Simulation summary

With r2SCAN+rVV10 with HSE06 band edges, we obtain for the cubic Ba$_2$MgWO$_6$(110)/cubic InP(110) interface a valence offset (film less substrate) of -2.43 eV and a conduction offset (film less substrate) of 0.477 eV.
Calculations on the hexagonal GaN(0001)A/orthorhombic SrN$_6$(001) interface with r2SCAN+rVV10 with HSE06 band edges yield a valence offset (film less substrate) of 0.572 eV and a conduction offset (film less substrate) of -1.14 eV.
Calculations on the orthorhombic BaI$_2$(101)/monoclinic Nb$_2$O$_5$(100) interface with r2SCAN+rVV10 with HSE06 band edges yield a valence offset (film less substrate) of 2.63 eV and a conduction offset (film less substrate) of 2.42 eV.
With r2SCAN+rVV10 with HSE06 band edges, we obtain for the cubic BeS(110)/trigonal La$_2$O$_3$(0001) interface a valence offset (film less substrate) of 1.32 eV and a conduction offset (film less substrate) of 0.128 eV.
With r2SCAN+rVV10 with HSE06 band edges, we obtain for P42/nmc ZrO2(001) on R-3c Ga2O3(01-12) a valence offset (film less substrate) of -0.509 eV and a conduction offset (film less substrate) of 0.549 eV. Experimentally, the interface of Ga2O3 with ZrO2 has a valence band offset of 0.3 eV (ZrO2's edge is the higher, Ga2O3 is beta phase). Experimentally, the interface of ZrO2 with Ga2O3 (β) has a conduction band offset of 1.2 eV (in size, (-201) face, ZrO2 by ALD).
Calculations on Pnma BaBr2(001) on C2/c Nb2O5(100), fit 2 with r2SCAN+rVV10 with HSE06 band edges yield a valence offset (film less substrate) of 1.88 eV and a conduction offset (film less substrate) of 2.97 eV.
With r2SCAN+rVV10 with HSE06 band edges, we obtain for Fm-3m PbTe(100) on I4/mmm Ba2HfS4(001) a valence offset (film less substrate) of 1.17 eV and a conduction offset (film less substrate) of -0.0697 eV.
Calculations on the cubic Na$_2$S(111)/cubic Si(100) interface, lattice match 2 with r2SCAN+rVV10 with HSE06 band edges yield a valence offset (film less substrate) of -2.25 eV and a conduction offset (film less substrate) of 0.221 eV.
With r2SCAN+rVV10 with HSE06 band edges, we obtain for the tetragonal AlInAs$_2$(100) [zincblende (110)]/antiperovskite Sr$_3$BiN(110) interface a valence offset (film less substrate) of -1.04 eV and a conduction offset (film less substrate) of -0.371 eV.
With r2SCAN+rVV10 with HSE06 band edges, we obtain for the rock-salt KF(100)/cubic LiCl(100) interface a valence offset (film less substrate) of -1.72 eV and a conduction offset (film less substrate) of -1.22 eV.
Calculations on the hexagonal MnTe(10$\bar{1}$2)/cubic Si(110) interface with r2SCAN+rVV10 with HSE06 band edges yield a valence offset (film less substrate) of 0.0973 eV and a conduction offset (film less substrate) of 0.0466 eV.
Calculations on the rhombohedral KNdTe$_2$(10$\bar{1}$4)/monoclinic Ba$_3$As$_{14}$(010) interface with r2SCAN+rVV10 with HSE06 band edges (remark: 4f levels left out) yield a valence offset (film less substrate) of 0.365 eV and a conduction offset (film less substrate) of 0.195 eV.